compound, symmetry, system, method, remark, result
clean (111) surface of iridium, -, "C atom (in C9H15Pt; bonded to H, 2 C and Pt; one of 2 alike) of the adsorbed product of the step Pt(MeCp)Me3 → C9H15Pt* + H* (Pt(MeCp)Me3 dissociates at a C-H bond of the ring's methyl), coverage 0.98 per nm²", RPBE ΔSCF on r2SCAN+rVV10 geometries, not checked against measurements; the product may have lower forms, "core-level C 1s binding-energy shift (relative to C bonded to H, 2 C and Pt in gaseous Pt(MeCp)Me3, 1.43, 1.43 and 2.33 Å from its heavy neighbours, after adding the adsorbate-free surface's work function) 0.12 eV"
α-cristobalite SiO2(101) with 4.9 single silanols per nm², -, "C atom (in C9H17HfN2; bonded to H, 2 C and Hf; one of 5 alike) of the adsorbed product of the step O-H* + HfCp(NMe2)3 → O-Hf(C5H5)(NMe2)2* + HNMe2, coverage 0.61 per nm²", r2SCAN ΔSCF on r2SCAN+rVV10 geometries, not checked against measurements; the product may have lower forms, "core-level C 1s binding-energy shift (relative to C bonded to H, 2 C and Hf in gaseous HfCp(NMe2)3) 0.35 eV; initial-state part of the C 1s shift (relative to C bonded to H, 2 C and Hf in gaseous HfCp(NMe2)3) 0.83 eV; final-state (screening) part of the C 1s shift (relative to C bonded to H, 2 C and Hf in gaseous HfCp(NMe2)3) -0.48 eV"
corundum (Al₂O₃), -, "complex of Al-site C and O-site N, charge 0, atom: C with 1 N at 1.29 Å and 2 O at 1.36 to 1.37 Å, part of the defect", HSE06 ΔSCF on r2SCAN geometries, such values missed their lab check, core-level C 1s binding-energy shift (relative to C on Al's site at charge +1) -2.35 eV
"Si(100)-(2×1), with one OH and one H on each dimer, and every OH on the same side of the row", -, "C atom (bonded to 3 H and O; one of 4 alike) of intact adsorbed Hf(OMe)4, coverage 0.85 per nm²", PBEsol ΔSCF on r2SCAN+rVV10 geometries, not checked against measurements, core-level C 1s binding-energy shift (relative to C bonded to 3 H and O in gaseous Hf(OMe)4) -1.17 eV
"clean, distorted cubic TaN(100) surface", -, "C atom (in C3H9Si; bonded to 3 H and Si; C-Si 1.89 Å; one of 2 alike) of reacted SiMe3(NHSiMe3) (split into C3H10NSi (on Ta) and C3H9Si (on Ta)), coverage 0.65 per nm²", RPBE ΔSCF on r2SCAN+rVV10 geometries, "not checked against measurements; the thin slab distorts; the surface is metastable, as it has a lower form; the slab is probably too thin, so it may be 0.4 eV off; other products may be lower", "core-level C 1s binding-energy shift (relative to C bonded to 3 H and Si in gaseous SiMe3(NHSiMe3), after adding the adsorbate-free surface's work function) -1.97 eV"
bare NiAl(110), -, "C atom (in C6H18N3Si; bonded to 3 H and N; one of 6 alike) of reacted SiH(NMe2)3 (split into C6H18N3Si (on Al and Ni) and H (on Ni)), coverage 1.08 per nm²", RPBE ΔSCF on r2SCAN+rVV10 geometries, not checked against measurements; other products may be lower; the hole is probably overscreened in this small cell, "core-level C 1s binding-energy shift (relative to C bonded to 3 H and N in gaseous SiH(NMe2)3, after adding the adsorbate-free surface's work function) -0.58 eV"
bare monoclinic HfO2(-111), -, "C atom (bonded to 3 H and Ga, and to Hf of the surface) of intact adsorbed GaMe3, coverage 0.76 per nm²", HSE06 ΔSCF on r2SCAN+rVV10 geometries, not checked against measurements, core-level C 1s binding-energy shift (relative to C bonded to 3 H and Ga in gaseous GaMe3) -0.93 eV
"H-covered Ru(0001) (θ = 1 ML, fcc sites)", -, "C atom (in C6H18N3Sn; bonded to 3 H and N; one of 6 alike) of reacted Sn(NMe2)4 (split into C6H18N3Sn (on Ru) and C2H7N (with H from the slab, with no bond to the surface)), coverage 0.99 per nm²", PBEsol ΔSCF on r2SCAN+rVV10 geometries, "not checked against measurements; other products may be lower; the hole is probably overscreened in this small cell; a charge-transfer final state, so the main line may lie higher", "core-level C 1s binding-energy shift (relative to C bonded to 3 H and N in gaseous Sn(NMe2)4, after adding the adsorbate-free surface's work function) -0.52 eV"
clean (111) surface of copper, -, "C atom (in CH3; bonded to 3 H, and to 3 Cu of the surface; one of 2 alike) of reacted InMe3 (split into CH3In (on Cu) and 2 × CH3 (on Cu)), coverage 1.14 per nm²", r2SCAN ΔSCF on r2SCAN+rVV10 geometries, not checked against measurements; other products may be lower, "core-level C 1s binding-energy shift (relative to C bonded to 3 H and In in gaseous InMe3, after adding the adsorbate-free surface's work function) -0.77 eV; initial-state part of the C 1s shift (relative to C bonded to 3 H and In in gaseous InMe3, after adding the adsorbate-free surface's work function) 1.98 eV; final-state (screening) part of the C 1s shift (relative to C bonded to 3 H and In in gaseous InMe3, after adding the adsorbate-free surface's work function) -2.75 eV"
4H-SiC, P63mc, "B on C's site next to a vacancy of C, 4H polytype, charge +1, on the C site with 4 Si at 1.89 Å, atom: C with 4 Si at 1.84 to 1.93 Å, 3.1 Å from the defect", HSE06 ΔSCF on r2SCAN geometries, such values missed their lab check, core-level C 1s binding-energy shift (relative to the same site in the perfect crystal) 0.65 eV; core-level C 1s binding-energy shift (relative to the mean over C's sites in the perfect crystal) 0.63 eV
pristine RuAl (110) facet, -, "C atom (bonded to H, 2 C and Ru; one of 8 alike) of intact adsorbed RuCp2, coverage 1.00 per nm²", PBEsol ΔSCF on r2SCAN+rVV10 geometries, "not checked against measurements; at best metastable, as a reacted form is lower; the hole is probably overscreened in this small cell; a charge-transfer final state, so the main line may lie higher", "core-level C 1s binding-energy shift (relative to C bonded to H, 2 C and Ru in gaseous RuCp2, after adding the adsorbate-free surface's work function) -0.09 eV"
clean (111) surface of rhodium, -, "C atom (bonded to H and C, and to 2 Rh of the surface; one of 2 alike) of intact adsorbed C2H2, coverage 1.01 per nm²", r2SCAN ΔSCF on r2SCAN+rVV10 geometries, not checked against measurements, "core-level C 1s binding-energy shift (relative to C bonded to H and C in gaseous C2H2, after adding the adsorbate-free surface's work function) -2.76 eV; initial-state part of the C 1s shift (relative to C bonded to H and C in gaseous C2H2, after adding the adsorbate-free surface's work function) 1.62 eV; final-state (screening) part of the C 1s shift (relative to C bonded to H and C in gaseous C2H2, after adding the adsorbate-free surface's work function) -4.38 eV"
nitrided SiO2 on the polar faces of 4H-SiC, -, C atom (bonded to 1 O at 1.57 Å and 3 Si at 1.92 to 2.00 Å; 2.0 Å from the defect's centre; 0.8 Å into the 4H-SiC from the interface at the C face (000-1) of 4H-SiC) at interstitial H (charge +1; 0.8 Å into the amorphous SiO2 from the interface at the C face (000-1) of 4H-SiC) in a stack, HSE06 ΔSCF, atoms' shifts narrowly missed their lab check; one small model of the interface, core-level C 1s binding-energy shift (relative to the same atom without the defect) 0.96 eV
"InGaZnO₄ (amorphous, bare surface)", -, "C atom (bonded to 3 H and Al, and to In of the surface) of intact adsorbed AlMe3, coverage 0.86 per nm²", HSE06 ΔSCF on r2SCAN+rVV10 geometries, "not checked against measurements; one small patch, and a learned potential made the glass; at best metastable, as a reacted form is lower", core-level C 1s binding-energy shift (relative to C bonded to 3 H and Al in gaseous AlMe3) 0.15 eV
pristine (010) facet of Pnma NiSi (smallest lattice constant b), -, "C atom (in C2F3O; bonded to O and C, and to Si and Ni of the surface) of reacted CF3COOH (split into OH (on Si) and C2F3O (on Ni and Si)), coverage 0.89 per nm²", r2SCAN ΔSCF on r2SCAN+rVV10 geometries, "not checked against measurements; the thin slab distorts; the surface is metastable, as it has a lower form; other products may be lower", "core-level C 1s binding-energy shift (relative to C bonded to 2 O and C in gaseous CF3COOH, after adding the adsorbate-free surface's work function) -7.27 eV; initial-state part of the C 1s shift (relative to C bonded to 2 O and C in gaseous CF3COOH, after adding the adsorbate-free surface's work function) -2.55 eV; final-state (screening) part of the C 1s shift (relative to C bonded to 2 O and C in gaseous CF3COOH, after adding the adsorbate-free surface's work function) -4.72 eV"
"fluorinated wurtzite ZnO(10-10), with 11.9 F per nm²", -, "C atom (in CHO2; bonded to H and 2 O) of reacted HCOOH (split into CHO2 (on Zn) and H (on O)), coverage 0.75 per nm²", PBEsol ΔSCF on r2SCAN+rVV10 geometries, "not checked against measurements; the surface is metastable, as it has a lower form; other products may be lower; less sure, as electrons probably drifted into a level that the hole pulls down", core-level C 1s binding-energy shift (relative to C bonded to H and 2 O in gaseous HCOOH) -0.69 eV